Relaxed structures from a DFT study of these cases:
- the reaction Zr(OH)3* + F* + H2O(g) → Zr(OH)4* + HF(g) at a top Zr atom (originally bonded to 6 F; already out on the surface, 6.4 Å from its lattice site) on fluorinated monoclinic ZrO2(-111), with 18.0 F per nm²
- the reaction Zr(OH)4* → Zr vacancy + Zr(OH)4(g) at a top Zr atom (originally bonded to 6 F; already out on the surface, 6.4 Å from its lattice site) on fluorinated monoclinic ZrO2(-111), with 18.0 F per nm²
- the reaction Zr* + 4 F* → Zr vacancy + ZrF4(g) at a top Zr atom (originally bonded to 6 F; already out on the surface, 6.4 Å from its lattice site) on fluorinated monoclinic ZrO2(-111), with 18.0 F per nm²
- the reaction Zr* + 4 F* + 4 H2O(g) → Zr vacancy + Zr(OH)4(g) + 4 HF(g) at a top Zr atom (originally bonded to 6 F; already out on the surface, 6.4 Å from its lattice site) on fluorinated monoclinic ZrO2(-111), with 18.0 F per nm²
- a top Zr atom (originally bonded to 6 F; already out on the surface, 6.4 Å from its lattice site) carrying 3 OH (the surface has 3 F fewer) on fluorinated monoclinic ZrO2(-111), with 18.0 F per nm²
- a top Zr atom (originally bonded to 6 F; already out on the surface, 6.4 Å from its lattice site) carrying 4 OH (the surface has 4 F fewer) on fluorinated monoclinic ZrO2(-111), with 18.0 F per nm²

They can include metastable forms and reference structures, such as a clean host or a free molecule. Learned potentials proposed many of the starting structures, and made any amorphous part.

A slab (F44H4O52Zr36), relaxed in r2SCAN+rVV10 with the first 48 atoms held:
136
Lattice="11.9703 0 0 -4.9808 11.1149 0 0 0 30" pbc="T T F"
F 9.416 1.998 6.005
F 3.769 5.708 6.004
F -1.879 9.416 6
F 6.556 1.361 6.582
F 0.907 5.067 6.582
F 7.224 8.771 6.582
F 2.499 2.951 6.812
F 8.819 6.657 6.812
F 3.168 10.36 6.813
F -0.054 2.424 6.918
F 6.268 6.127 6.92
F 0.618 9.832 6.919
F 1.662 0.015 7.116
F 7.983 3.722 7.116
F 2.332 7.427 7.116
F 10.669 0.321 7.457
F 5.018 4.027 7.457
F -0.633 7.733 7.457
Zr 9.733 2.516 7.792
Zr 4.082 6.221 7.793
Zr -1.568 9.925 7.79
O 4.276 0.652 7.855
O -1.375 4.358 7.854
O 4.945 8.062 7.856
Zr 6.382 0.217 8.083
Zr 0.73 3.923 8.081
Zr 7.05 7.628 8.082
Zr 3.832 2.529 8.253
Zr -1.818 6.235 8.253
Zr 4.502 9.94 8.254
F 8.421 0.907 8.529
F 2.77 4.612 8.528
F -2.88 8.319 8.529
Zr 0.496 0.382 8.725
Zr 6.815 4.087 8.724
Zr 1.165 7.793 8.724
F 1.828 2.098 8.913
F 8.149 5.802 8.914
F 2.499 9.507 8.915
O 5.924 2.207 8.965
O 0.273 5.912 8.964
O 6.593 9.617 8.966
O -0.662 2.122 9.224
O 5.658 5.827 9.225
O 0.008 9.533 9.225
O 8.57 3.279 9.473
O 2.92 6.984 9.473
O -2.73 10.69 9.473
O 3.841 2.971 10.214
O -1.807 6.646 10.197
O 4.531 10.406 10.197
O 6.665 0.257 10.535
O 1.003 3.918 10.532
O 7.343 7.638 10.534
O 0.223 0.303 10.828
O 6.554 4.004 10.821
O 0.892 7.711 10.839
Zr 5.521 2.032 11.134
Zr -0.067 5.731 11.141
O 4.916 7.864 11.223
Zr 6.217 9.426 11.153
O 4.235 0.457 11.255
Zr -0.258 2.35 11.292
Zr 6.034 6.073 11.346
Zr 0.388 9.788 11.338
O -1.385 4.153 11.364
Zr 8.626 3.569 11.468
Zr -2.696 10.973 11.546
O 9.732 1.76 11.615
O 4.105 5.42 11.621
Zr 2.961 7.237 11.551
O -1.568 9.153 11.592
Zr 8.46 0.144 11.758
Zr 2.785 3.857 11.844
Zr -2.865 7.585 11.758
O 2.437 9.338 12.039
O 1.748 1.901 12.102
O 8.095 5.576 12.094
O 7.338 2.009 12.34
O 1.696 5.665 12.312
O -3.981 9.396 12.358
O 4.497 2.835 12.74
O -1.176 6.626 12.657
O 5.162 10.304 12.695
F -0.278 2.509 13.399
O 6.075 6.519 13.405
O 0.498 10.242 13.409
O 3.395 7.578 13.587
F 8.909 3.748 13.69
O -2.264 11.104 13.669
O 8.114 0.064 13.947
O -3.225 7.44 13.889
O 2.41 3.712 13.978
F 0.831 7.578 13.975
Zr 7.688 5.569 14.198
Zr 2.212 9.219 14.154
Zr 1.482 1.72 14.306
O 6.504 3.875 14.255
F -0.013 5.064 14.293
O 0.233 0.072 14.411
Zr 7.625 2.085 14.468
Zr -1.188 6.936 14.633
Zr 4.559 3.446 14.733
F 6.267 8.86 14.679
Zr -3.514 9.439 14.658
Zr 5.275 10.885 14.728
Zr 1.871 5.62 14.928
F 9.682 1.729 14.968
O 4.042 5.359 15.019
O -1.415 8.91 14.959
O 5.855 1.425 15.143
Zr 4.849 7.211 15.12
Zr -0.643 10.827 15.08
F 3.379 1.772 15.307
F 3.971 9.304 15.362
F 9.432 5.587 15.458
F 6.667 6.19 15.825
F 2.596 7.349 15.839
F 1.089 9.724 15.789
F 0.726 2.329 15.94
F 0.153 6.598 16.123
F -2.645 10.827 16.052
F -3.814 8.543 16.323
O 7.776 2.81 16.456
F 1.946 4.646 16.539
F 5.446 10.871 16.656
H 8.653 2.715 16.85
O 5.012 3.298 16.802
F 4.918 7.504 16.999
O 4.624 0.234 17.168
Zr 6.227 1.583 17.435
H 4.799 4.015 17.41
O 7.662 0.309 17.547
H 3.549 11.011 17.604
H 3.794 0.291 17.655
F 5.985 2.209 19.216

A slab (F44H4O52Zr36), relaxed in r2SCAN+rVV10 with the first 48 atoms held:
136
Lattice="11.9703 0 0 -4.9808 11.1149 0 0 0 30" pbc="T T F"
F 9.416 1.998 6.005
F 3.769 5.708 6.004
F -1.879 9.416 6
F 6.556 1.361 6.582
F 0.907 5.067 6.582
F 7.224 8.771 6.582
F 2.499 2.951 6.812
F 8.819 6.657 6.812
F 3.168 10.36 6.813
F -0.054 2.424 6.918
F 6.268 6.127 6.92
F 0.618 9.832 6.919
F 1.662 0.015 7.116
F 7.983 3.722 7.116
F 2.332 7.427 7.116
F 10.669 0.321 7.457
F 5.018 4.027 7.457
F -0.633 7.733 7.457
Zr 9.733 2.516 7.792
Zr 4.082 6.221 7.793
Zr -1.568 9.925 7.79
O 4.276 0.652 7.855
O -1.375 4.358 7.854
O 4.945 8.062 7.856
Zr 6.382 0.217 8.083
Zr 0.73 3.923 8.081
Zr 7.05 7.628 8.082
Zr 3.832 2.529 8.253
Zr -1.818 6.235 8.253
Zr 4.502 9.94 8.254
F 8.421 0.907 8.529
F 2.77 4.612 8.528
F -2.88 8.319 8.529
Zr 0.496 0.382 8.725
Zr 6.815 4.087 8.724
Zr 1.165 7.793 8.724
F 1.828 2.098 8.913
F 8.149 5.802 8.914
F 2.499 9.507 8.915
O 5.924 2.207 8.965
O 0.273 5.912 8.964
O 6.593 9.617 8.966
O -0.662 2.122 9.224
O 5.658 5.827 9.225
O 0.008 9.533 9.225
O 8.57 3.279 9.473
O 2.92 6.984 9.473
O -2.73 10.69 9.473
O 3.838 2.947 10.203
O -1.81 6.648 10.203
O 4.53 10.414 10.186
O 6.662 0.235 10.535
O 1.009 3.933 10.526
O 7.324 7.634 10.542
O 0.229 0.311 10.818
O 6.546 4.006 10.815
O 0.897 7.698 10.842
Zr 5.57 2.019 11.128
Zr 6.202 9.44 11.146
Zr -0.105 5.742 11.153
O 4.258 0.46 11.31
Zr -0.275 2.354 11.284
O -1.391 4.153 11.322
O 4.903 7.862 11.258
Zr 0.388 9.77 11.347
Zr 6.033 6.074 11.36
Zr 8.6 3.556 11.492
Zr 2.961 7.245 11.535
Zr -2.691 10.966 11.532
O 9.775 1.767 11.63
O 4.068 5.43 11.606
O -1.588 9.149 11.552
Zr 8.449 0.174 11.776
Zr 2.772 3.85 11.79
Zr -2.871 7.58 11.768
O 2.467 9.313 12.035
O 1.716 1.908 12.133
O 8.084 5.586 12.084
O 7.387 2.003 12.315
O -3.98 9.403 12.332
O 1.652 5.655 12.393
O 4.498 2.914 12.659
O -1.146 6.641 12.696
O 5.125 10.295 12.662
O 6.055 6.482 13.431
O 0.422 9.957 13.41
F -0.208 2.806 13.467
O 2.742 0.03 13.634
O 3.303 7.447 13.647
F 9.218 3.993 13.666
O 8.052 0.018 13.908
O 2.458 3.713 13.942
O -3.244 7.484 13.886
O 0.174 0.182 14.096
O 6.632 3.824 14.067
Zr 2.207 9.225 14.143
Zr 7.694 5.553 14.207
F 0.847 7.461 14.221
F 5.622 1.238 14.309
Zr 1.555 1.672 14.283
F 6.241 8.842 14.547
Zr 4.668 3.449 14.588
F -0.121 5.069 14.58
Zr -3.648 9.531 14.611
Zr 2.083 5.674 14.676
Zr -1.231 7.146 14.698
Zr 5.221 10.949 14.664
O 9.699 1.769 14.806
Zr 7.575 1.981 14.847
O 4.138 5.311 15.057
O -1.607 9.062 15.067
Zr -0.674 10.829 15.133
Zr 4.885 7.234 15.2
F 3.448 1.878 15.345
F 3.989 9.3 15.356
Zr -1.407 3.544 15.459
O -2.478 5.665 15.546
F 1.097 9.734 15.773
F 1.975 0.052 15.888
O 0.369 2.409 15.854
F 6.677 6.147 15.856
F 2.74 7.228 15.949
O 8.443 3.471 16.078
F 5.802 2.817 16.154
F 8.039 8.648 16.288
F 7.525 0.839 16.375
F 1.701 4.827 16.356
F -0.349 6.924 16.42
H -2.563 5.757 16.507
F 5.914 10.806 16.456
H 0.504 2.105 16.76
F 4.458 0.122 16.974
H 8.208 3.484 17.013
F 5.09 7.634 17.032
O -1.239 3.983 17.341
H -0.442 4.363 17.731

A slab (F44H4O52Zr36), relaxed in r2SCAN+rVV10 with the first 48 atoms held:
136
Lattice="11.9703 0 0 -4.9808 11.1149 0 0 0 30" pbc="T T F"
F 9.416 1.998 6.005
F 3.769 5.708 6.004
F -1.879 9.416 6
F 6.556 1.361 6.582
F 0.907 5.067 6.582
F 7.224 8.771 6.582
F 2.499 2.951 6.812
F 8.819 6.657 6.812
F 3.168 10.36 6.813
F -0.054 2.424 6.918
F 6.268 6.127 6.92
F 0.618 9.832 6.919
F 1.662 0.015 7.116
F 7.983 3.722 7.116
F 2.332 7.427 7.116
F 10.669 0.321 7.457
F 5.018 4.027 7.457
F -0.633 7.733 7.457
Zr 9.733 2.516 7.792
Zr 4.082 6.221 7.793
Zr -1.568 9.925 7.79
O 4.276 0.652 7.855
O -1.375 4.358 7.854
O 4.945 8.062 7.856
Zr 6.382 0.217 8.083
Zr 0.73 3.923 8.081
Zr 7.05 7.628 8.082
Zr 3.832 2.529 8.253
Zr -1.818 6.235 8.253
Zr 4.502 9.94 8.254
F 8.421 0.907 8.529
F 2.77 4.612 8.528
F -2.88 8.319 8.529
Zr 0.496 0.382 8.725
Zr 6.815 4.087 8.724
Zr 1.165 7.793 8.724
F 1.828 2.098 8.913
F 8.149 5.802 8.914
F 2.499 9.507 8.915
O 5.924 2.207 8.965
O 0.273 5.912 8.964
O 6.593 9.617 8.966
O -0.662 2.122 9.224
O 5.658 5.827 9.225
O 0.008 9.533 9.225
O 8.57 3.279 9.473
O 2.92 6.984 9.473
O -2.73 10.69 9.473
O 3.835 2.952 10.206
O -1.82 6.632 10.196
O 4.528 10.409 10.191
O 6.658 0.252 10.544
O 0.999 3.918 10.502
O 7.322 7.626 10.544
O 0.23 0.301 10.821
O 6.546 4.002 10.816
O 0.892 7.699 10.836
Zr 5.552 2.029 11.137
Zr -0.081 5.742 11.099
Zr 6.192 9.432 11.155
O 4.247 0.46 11.304
Zr -0.271 2.338 11.271
O 4.905 7.853 11.262
O -1.366 4.154 11.395
Zr 6.03 6.063 11.372
Zr 0.388 9.776 11.352
Zr 8.604 3.558 11.493
Zr -2.691 10.953 11.537
O 9.766 1.768 11.606
O 4.07 5.428 11.621
Zr 2.953 7.239 11.556
O -1.591 9.137 11.558
Zr 8.446 0.175 11.779
Zr 2.759 3.858 11.812
Zr -2.889 7.567 11.765
O 2.461 9.323 12.02
O 1.715 1.895 12.144
O 8.085 5.572 12.098
O 7.389 2.018 12.339
O -3.985 9.385 12.348
O 1.632 5.638 12.359
O 4.46 2.91 12.671
O -1.154 6.632 12.658
O 5.136 10.31 12.676
F -0.253 2.669 13.445
O 6.073 6.476 13.449
O 0.434 10.013 13.403
O 2.737 0.001 13.644
H -0.194 4.538 13.596
O 3.349 7.506 13.629
F 9.227 4.007 13.713
O 8.057 0.034 13.907
O -3.22 7.44 13.891
O 2.396 3.719 13.958
O 6.577 3.841 14.037
F 0.867 7.507 13.998
Zr 2.22 9.233 14.137
O 0.19 0.145 14.169
F 5.584 1.257 14.327
Zr 1.548 1.656 14.296
Zr 7.696 5.527 14.253
O -0.18 4.942 14.473
Zr 4.606 3.481 14.601
Zr -1.165 7.077 14.613
F 6.257 8.842 14.575
Zr -3.62 9.485 14.626
Zr 5.221 10.957 14.692
Zr 7.527 2.003 14.803
O 9.665 1.79 14.871
Zr 1.935 5.668 14.87
O 4.067 5.336 15.069
O -1.544 8.98 15.076
Zr -0.675 10.8 15.136
Zr 4.867 7.229 15.158
F 3.412 1.88 15.354
F 3.989 9.317 15.362
Zr -1.474 3.526 15.568
O -2.396 5.705 15.667
F 1.089 9.683 15.768
O 0.333 2.418 15.875
F 6.676 6.134 15.878
F 2.679 7.287 15.928
F -2.929 11.08 15.914
O 8.324 3.583 16.015
F 0.165 6.662 16.109
F 5.749 2.879 16.158
F 8.078 8.587 16.299
F 7.46 0.896 16.354
F 1.831 4.633 16.462
F 5.855 10.796 16.497
H -2.655 5.932 16.572
H 0.612 2.342 16.797
H 7.973 3.612 16.913
F 4.523 0.155 16.957
F 5.038 7.598 17.004
F -1.355 3.765 17.445
